## amorphous InGaZnO4 (cooled at 3 K/ps), In atom (with a share of the trapped electrons; neighbours O at 2.13, 2.14, 2.16, 2.32 and 2.38 Å; nearest metal In at 2.95 Å; 2.51 Å from the defect) at interstitial H (charge -1; as a hydroxyl; nearest metals In at 2.5 Å, Zn at 2.6 Å, In at 2.6 Å, Ga at 2.8 Å and Zn at 2.8 Å)
r²SCAN results
remark: not checked against measurements; a learned potential made the glass; it may ionize in a larger cell; metals trap two of the electrons, and in HSE06 such forms are almost never as stable as charge +1; without the cell's charged background, about 0.2 eV higher per unit of positive charge; with the core hole its sign may differ
initial-state In 1s core-level shift (CLS) from the mean In binding energy in the defect-free film: 0.31 eV
change in the atom's initial-state In 1s binding energy on introducing the defect: 0.58 eV